DFT (r2SCAN) predicts that La4Ni3Zn [#25] has a formation energy from the elements of -0.26 eV per atom.
DFT (r2SCAN) predicts that YHf3N4 [#166] has a formation energy from the elements of -1.92 eV per atom.
DFT (r2SCAN) predicts that Sr2Nb2O7 [P21] has a formation energy from the elements of -3.20 eV per atom.
DFT (r2SCAN) gives NaMgRhH6 [#216] a formation energy from the elements of -0.38 eV per atom.
r2SCANh predicts that MgAl2SiN4 [I-42m] has a formation energy from the elements of -1.48 eV per atom.
DFT-PBEsol gives TiCo7 [#225] a formation energy from the elements of -0.08 eV per atom.
r2SCAN+rVV10 predicts that KLa2CuSe4 [#63] has a formation energy from the elements of -1.81 eV per atom.
When P (red) is measured, the formation enthalpy is -17.6 kJ/mol (298.15 K). r2SCAN+D4 gives P [C2/m] a formation energy from the elements of 0.17 eV per atom.
DFT (r2SCAN) predicts that ScMo2O6 [#136] (spin polarisation off) has a formation energy from the elements of -2.51 eV per atom.
DFT (r2SCAN) gives K2NiF4-type K2CoF4 a formation energy from the elements of -2.72 eV per atom.
DFT (r2SCAN) predicts that Ac3CoO6 [#36] has a formation energy from the elements of -3.04 eV per atom.
r2SCAN+rVV10 predicts that CaMgS2 [#166] has a formation energy from the elements of -2.06 eV per atom.
DFT (r2SCAN) gives CaF2-type PtGa2 a formation energy from the elements of -0.63 eV per atom.
DFT (r2SCAN) predicts that HoMgNi2As2 [#164] has a formation energy from the elements of -0.82 eV per atom.
DFT (r2SCAN) predicts that wurtz-stannite Cu2HgSiS4 has a formation energy from the elements of -0.49 eV per atom.
r2SCAN+rVV10 predicts that Sc3Bi2Te [#12] has a formation energy from the elements of -1.02 eV per atom.